Computed values

crystal; case; theory; remark; result
N on O's site with added H near the interface of amorphous Al2O3 on amorphous InGa3Zn2O8; 2.5 Å into the amorphous InGa3Zn2O8 from interface 1; DFT-HSE06; "one site in one model; the passivant doesn't stay bonded at the defect; this method missed its lab check"; isotropic N-14 hyperfine coupling of the atom with the most spin (charge state +1) 31.9 MHz
Ga vacancy near the Al₂SiO₅/GaN(0001) interface; interface 2: N-polar GaN(0001̄) against Al₂SiO₅, site 1.5 Å into GaN with 4 N neighbours; DFT-HSE06; "one site in one model; this method missed its lab check"; isotropic N-14 hyperfine coupling of the atom with the most spin (charge state 0) 11.3 MHz
V_O + N near the interface of a-La₂O₃ on a-HfO₂; a-HfO₂ side of interface 1, d = 0.5 Å; DFT-HSE06; "one site in one model; this method missed its lab check"; isotropic N-14 hyperfine coupling of the atom with the most spin (charge state +4) 38.8 MHz
O vacancy with 2 N in place of 2 O beside it near the interface of amorphous Al2O3 on monolayer MoS2; a-Al₂O₃ side of interface 1, d = 1.5 Å; HSE06+D3(BJ); "one site in one model; this method missed its lab check"; isotropic N-14 hyperfine coupling of the atom with the most spin (charge state +1) 21.9 MHz
N replacing O near the interface between an Al₂O₃ overlayer and Al₀.₂₅Ga₀.₇₅N(0001); a-Al₂O₃/Al₀.₂₅Ga₀.₇₅N(0001) Ga-face, interface 1, 2.8 Å into the a-Al₂O₃, site bonded to 4 Al; DFT-HSE06; "one site in one model; this method missed its lab check"; isotropic N-14 hyperfine coupling of the atom with the most spin (charge state 0) 17.0 MHz
an O vacancy with 2 N in place of 2 O beside it near the interface of amorphous SiO2 on amorphous InGaZnO4; 2.2 Å into the amorphous InGaZnO4 from interface 1; DFT-HSE06; "one site in one model; this method missed its lab check"; isotropic N-14 hyperfine coupling of the atom with the most spin (charge state +1) 33.0 MHz
N-on-O substitutional defect near the amorphous HfO₂/amorphous InGaZn₄O₇ heterointerface; at a depth of 2.9 Å in amorphous InGaZn₄O₇ from interface 2, with 1 Ga and 3 Zn nearest neighbors; DFT-HSE06; "one site in one model; its depth differs with its charge; this method missed its lab check"; isotropic N-14 hyperfine coupling of the atom with the most spin (charge state +4) 48.3 MHz
N_O + H near the interface of amorphous Al₂O₃ on amorphous InGaZn₄O₇; a-InGaZn₄O₇ side of interface 1, d = 2.2 Å; DFT-HSE06; "one site in one model; the passivant doesn't stay bonded at the defect; its depth differs with its charge; this method missed its lab check"; isotropic N-14 hyperfine coupling of the atom with the most spin (charge state +2) 20.4 MHz
V_O + N near the interface of a-La₂O₃ on a-SiO₂; a-La₂O₃ side of interface 1, d = 1.8 Å; DFT-HSE06; "one site in one model; the passivant doesn't stay bonded at the defect; its depth differs with its charge; this method missed its lab check"; isotropic N-14 hyperfine coupling of the atom with the most spin (charge state +4) 32.2 MHz
interstitial O near the interface of Al2O3 on GaN(0001); 3.2 Å into the GaN from interface 1, the Ga face, (0001), of GaN against Al2O3, bonded to 4 Ga at charge +2, bonded to 2 Ga + 1 N at charge 0; DFT-HSE06; "one site in one model; the defect moves or rebonds away from this site; this method missed its lab check"; isotropic N-14 hyperfine coupling of the atom with the most spin (charge state +1) 29.4 MHz
an O vacancy with added N near the interface of amorphous Al2O3 on monolayer WSe2; 1.7 Å into the amorphous Al2O3 from interface 1; HSE06+D3(BJ); "one site in one model; this method missed its lab check"; isotropic N-14 hyperfine coupling of the atom with the most spin (charge state 0) 26.6 MHz
N-on-O substitutional defect near the amorphous Al₂O₃/amorphous InGaZnO₄ heterointerface; 5.2 Å deep in the a-Al₂O₃ layer measured from interface 2, bonded to 3 Al; DFT-HSE06; "one site in one model; this method missed its lab check"; isotropic N-14 hyperfine coupling of the atom with the most spin (charge state +4) 47.7 MHz